Q: What does r2SCAN with HSE06 band edges give for a Ge<sub>N</sub> center in germanium nitride (Ge<sub>3</sub>N<sub>4</sub>) (P31c) (6c position, (x, y, z) = (0.0, 0.68, 0.04), μ<sub>i</sub> fixed by equilibrium with the crystal's decomposition products) (remark: further charges may be stable)?
A: The formation energy with Fermi level in mid gap is 4.42 eV.

Q: What does r2SCAN meta-GGA give for the Va<sub>Si</sub>–P<sub>Si</sub> complex in zinc-blende Si<sub>0.5</sub>Ge<sub>0.5</sub> (compositionally ordered alloy) (remark: P_Si–v_Si(+1) can rearrange into a lower defect; P_Si–v_Si can rearrange into a lower defect; at or just beyond a band edge in HSE06)?
A: The transition level above valence band (+2/+1) is -0.23 eV.

Q: What does r2SCAN meta-GGA give for aluminum tetraoxycarbide (Al<sub>4</sub>CO<sub>4</sub>) (Cmc2<sub>1</sub>)?
A: The energy above hull is 0.0 meV/atom, the cohesive energy is 6.21 eV/atom and the density is 2.74 g/cm³.

Task: estimate the r2SCAN with HSE06 band edges result for a substitutional vanadium impurity at the Ti site in TiGe<sub>2</sub>O<sub>6</sub> (C2/c) (at the chemical potential limit most favorable to the defect).
Answer: formation energy with Fermi level at valence band top (charge +1) -2.23 eV, formation energy with Fermi level at valence band top (charge 0) 0.47 eV, formation energy with Fermi level at valence band top (charge -1) 4.11 eV and formation energy with Fermi level at valence band top (charge -2) 9.59 eV

Q: What does r2SCAN meta-GGA give for Sc<sub>6</sub>O(0001) surface (P-31m) (top layer half a layer of O, then 3 Sc)?
A: The tensile surface stress averaged over directions is 0.0 N/m.

Q: What does HSE06 hybrid DFT give for the Be<sub>B</sub>–Al<sub>B</sub> complex in h-boron nitride?
A: The binding energy (positive if they attract) (Fermi level at the valence band's top) is 0.67 eV, the binding energy (positive if they attract) (Fermi level at mid-gap) is 0.05 eV and the binding energy (positive if they attract) (between neutral defects) is 0.59 eV.

Task: estimate the r2SCAN with HSE06 band edges result for a Zn<sub>Y</sub> center in C-type yttrium oxide (Wyckoff 24d, x = 0.28, y = 0, z = 0.25, optimal growth conditions for forming this defect).
Answer: formation energy with Fermi level in mid gap 1.13 eV

Task: estimate the HSE06 hybrid DFT result for a Ca<sub>Ge</sub> center in CaGe<sub>4</sub>O<sub>9</sub> (C2) (4c site (0.22, 0.29, 0.32)).
Answer: transition level above valence band (+2/+1) 1.00 eV, transition level below conduction band (+2/+1) 4.16 eV, transition level above valence band (+1/-1) 1.76 eV, transition level below conduction band (+1/-1) 3.41 eV, transition level above valence band (-1/-2) 1.91 eV and transition level below conduction band (-1/-2) 3.26 eV

Q: What does r2SCAN meta-GGA give for Mg<sub>2</sub>In<sub>3</sub>Sn<sub>3</sub>(010) surface (Pmmm) (top layer In<sub>3</sub>Sn, then Mg<sub>2</sub>Sn<sub>2</sub>)?
A: The work function is 4.12 eV.

Task: estimate the r2SCAN meta-GGA result for a neutral O vacancy in K2CrO4 (Pnma) (site 4c at 0.2 0.25 0.43, O-rich).
Answer: unrelaxed formation energy 4.53 eV and change of net moment 0.0 μB

Task: estimate the HSE06 hybrid DFT result for a Ge<sub>In</sub> center in In<sub>2</sub>GeS<sub>4</sub> (Pnma) (4c site (0.12, 0.25, 0.64)).
Answer: transition level above valence band (+1/-1) 0.85 eV and transition level below conduction band (+1/-1) 0.45 eV

Task: estimate the r2SCAN meta-GGA result for a neutral Va<sub>B</sub> center in W<sub>2</sub>Fe<sub>5</sub>SiB<sub>2</sub> (P4/mbm) (B-rich).
Answer: unrelaxed formation energy 2.06 eV and change of net moment 0.0 μB

Task: estimate the r2SCAN meta-GGA result for double perovskite Sr<sub>2</sub>YSbO<sub>6</sub>(001) surface (top layer 2 O, then YSb, from the bulk band edges).
Answer: electron affinity 1.04 eV

Q: What does r2SCAN+rVV10 give for a random alloy of Ge0.25Sn0.75Se (Pnma)?
A: The mixing energy is 4.6 meV/atom, the interaction parameter is 0.049 eV per shared site, the density is 5.86 g/cm³ and the volume above Vegard's law is 0.3 %.

Q: What does r2SCAN meta-GGA give for Sc<sub>6</sub>InS<sub>3</sub>(001) surface (P2<sub>1</sub>/m) (top layer half a layer of Sc, then half a layer of S, half a layer of Sc, half a layer of Sc, half a layer of S, half a layer of Sc and In)?
A: The surface energy is 1.19 J/m2.

Q: What does r2SCAN meta-GGA give for LaCrSe<sub>3</sub>(100) surface (Pnma) (top layer Se, then La, from the bulk band edges)?
A: The ionization energy is 5.14 eV.